Calculations on CuTeAsSe in R3m with r²SCANh yield a computed direct band gap of 0.995 eV.